formula, system, method, calculated width of the largest electronic gap close to E_F [eV], calculated E_gap (HOMO-LUMO) [eV]
rhombohedral BiBaO3, "substitutional lithium impurity at the bismuth site (site 1 of 2), sublattice concentration 1/6", r²SCAN, 0.516, 0.000